Simulation summary

amorphous In-Ga-Zn-O (In:Ga:Zn = 1:1:4), Zn atom (bonded to 4 O; 3.77 Å from the defect) at an O vacancy holding one H (charge +1; as H on metal; the missing O was bonded to 4 Zn; nearest metals Zn at 1.9 Å, Zn at 2.1 Å, Zn at 2.4 Å, Zn at 2.8 Å and Zn at 2.9 Å) / DFT-r2SCAN (remark: such values missed their lab check; a learned potential made the glass) / C_Q(⁶⁷Zn) 21.4 MHz / quadrupole asymmetry parameter η 0.83
InGaZnO₄ in the amorphous phase, Zn atom (bonded to 5 O; 2.68 Å from the defect) at interstitial H (charge -1; as H on metal; nearest metals In at 2.1 Å, In at 2.1 Å, Zn at 2.7 Å, Ga at 2.7 Å and In at 2.7 Å) / DFT-r2SCAN (remark: such values missed their lab check; a learned potential made the glass; usually not the lowest form at this charge) / C_Q(⁶⁷Zn) -18.6 MHz / quadrupole asymmetry parameter η 0.14